DFT results

We ran MACE-MPA-0 (machine-learned potential) on TaPbSeS (C2/m) and found that its formation energy is -0.8 eV/atom.